SiH2 adsorbed on bare Ir(111), coverage 0.98 per nm², reacted: split into SiH (on Ir) and H (on Ir), 1 Si-H bond opened by rev-vdW-DF2 => shortest bond from adsorbate Si to surface Ir 2.32 Å
SiH3SiHSiH3 adsorbed on Si-terminated IrSi(011) (axes b < a < c) by rev-vdW-DF2 (remark: an adsorbate has partly split; some starts fell apart, so it may be short-lived) => shortest Si–Ir bond length between adsorbate and surface 2.35 Å, d_min(Si_ads-Si_surf) 2.51 Å, shortest H–Si bond length between adsorbate and surface 1.72 Å, longest Si-H bond length in the adsorbate 1.64 Å, longest silicon-silicon bond length in the adsorbate 2.81 Å